DFT results

gaseous W(CO)4(SMe2) (name: tetracarbonyl(dimethyl sulfide)tungsten) was studied in ωB97X-D3(BJ), where its largest C-W-S angle equals 166 degrees.